{"formula": "Cu2HgSnSe3S", "sg": "#8", "xc": "BEEF-vdW", "remark": "doubtful: it includes the strain energy of another functional's geometry", "energy of mixing from Cu2HgSnSe4 and Cu2HgSnS4 in the I-42m structure [meV/atom]": 1.877}